Computed values

| crystal | space group | system | theory | remark | shortest Rh–N bond length, q = 0 [Å] | off-center distance of the Rh dopant, charge state 0 [Å] | shortest Rh–N bond length, q = -2 [Å] | off-center distance of the Rh dopant, charge state -2 [Å] |
|---|---|---|---|---|---|---|---|---|
| monoclinic YAl3N4 | Cm | Rh_Y, alloy with ordered site occupancies | DFT-r2SCAN | this charge state isn't settled | 2.01 | 0.10 | 2.07 | 0.42 |